{"compound": "bare (111)-oriented rhodium surface", "system": "S atom (bonded to 3 Rh of the surface) of reacted COS (split into CO (on Rh) and S (on Rh)), adsorbed at an areal density of 1.01/nm²", "method": "PBEsol ΔSCF on r2SCAN+rVV10 geometries", "remark": "not checked against measurements; other products may be lower", "S 2p3/2 core-level shift (CLS) from S bound to C in gas-phase COS after conversion to the vacuum scale by adding the adsorbate-free surface's work function [eV]": -3.65}
{"compound": "bare CoSi2(111), ending in a Si-Co-Si trilayer", "system": "S atom (bonded to 2 H, and to Co of the surface) of intact adsorbed H2S, coverage 0.91 per nm²", "method": "r2SCAN ΔSCF on r2SCAN+rVV10 geometries", "remark": "not checked against measurements; at best metastable, as a reacted form is lower", "sulfur 2p3/2 core-electron binding energy shift (ΔCEBE) from S bonded to 2 H in gaseous H2S, after addition of the work function of the surface without adsorbate [eV]": -1.04, "S 2p3/2 BE shift due to initial-state effects, relative to S with bonds to 2 H in H2S vapor, with the adsorbate-free surface's WF added [eV]": 2.56, "final-state (FS) term of the S 2p3/2 CLS (ref. S bound to 2 H in H2S gas, adsorbate-free surface WF added) [eV]": -3.60}
{"compound": "Ir(111), with a quarter layer of O in fcc hollows (2×2)", "system": "S atom (bonded to H and C, and to Ir of the surface) of intact adsorbed EtSH, coverage 0.98 per nm²", "method": "r2SCAN ΔSCF on r2SCAN+rVV10 geometries", "remark": "not checked against measurements", "core-level S 2p3/2 binding-energy shift (relative to S bonded to H and C in gaseous EtSH, after adding the adsorbate-free surface's work function) [eV]": 0.02, "initial-state part of the S 2p3/2 shift (relative to S bonded to H and C in gaseous EtSH, after adding the adsorbate-free surface's work function) [eV]": 2.96, "final-state (screening) part of the S 2p3/2 shift (relative to S bonded to H and C in gaseous EtSH, after adding the adsorbate-free surface's work function) [eV]": -2.94}
{"compound": "hydroxylated monoclinic HfO2(-111), with 2.3 terminal OH and 2.3 bridging OH per nm²", "system": "S atom (in CH3O3S; bonded to 3 O and C) of the adsorbed product of the step OH* + MeSO3H → O3SMe* + H2O, coverage 0.76 per nm²", "method": "r2SCAN ΔSCF on r2SCAN+rVV10 geometries", "remark": "not checked against measurements; the product may have lower forms", "S 2p3/2 BE shift relative to S coordinated to 3 O and one C in methanesulfonic acid (MSA) vapor [eV]": -1.00, "initial-state part of the S 2p3/2 shift (relative to S bonded to 3 O and C in gaseous MeSO3H) [eV]": 0.46, "final-state (screening) part of the S 2p3/2 shift (relative to S bonded to 3 O and C in gaseous MeSO3H) [eV]": -1.46}
{"compound": "Ru(0001), with a quarter layer of O in hcp hollows (2×2)", "system": "S atom (bonded to H and C, and to Ru of the surface; donating an H bond to O) of intact adsorbed BuSH, coverage 0.99 per nm²", "method": "r2SCAN ΔSCF on r2SCAN+rVV10 geometries", "remark": "not checked against measurements", "core-level S 2p3/2 binding-energy shift (relative to S bonded to H and C in gaseous BuSH, after adding the adsorbate-free surface's work function) [eV]": -0.51, "initial-state part of the S 2p3/2 shift (relative to S bonded to H and C in gaseous BuSH, after adding the adsorbate-free surface's work function) [eV]": 2.33, "final-state (screening) part of the S 2p3/2 shift (relative to S bonded to H and C in gaseous BuSH, after adding the adsorbate-free surface's work function) [eV]": -2.84}
{"compound": "bare NiAl (110) substrate", "system": "S atom (bonded to 2 Ni and 2 Al of the surface) of adsorbed atomic S, adsorbed at an areal density of 1.08/nm²", "method": "RPBE ΔSCF on r2SCAN+rVV10 geometries", "remark": "not checked against measurements", "sulfur 2p3/2 core-electron binding energy shift (ΔCEBE) from S bonded to 2 H in gaseous H2S, after addition of the work function of the surface without adsorbate [eV]": -4.05}
{"compound": "bare (110)-oriented molybdenum surface", "system": "S atom (in CH3S; bonded to C, and to 3 Mo of the surface) of reacted MeSH (split into CH3S (on Mo) and H (on Mo)), adsorbed at an areal density of 0.89/nm²", "method": "RPBE ΔSCF on r2SCAN+rVV10 geometries", "remark": "not checked against measurements; other products may be lower", "core-level S 2p3/2 binding-energy shift (relative to S bonded to H and C in gaseous MeSH, after adding the adsorbate-free surface's work function) [eV]": -2.13}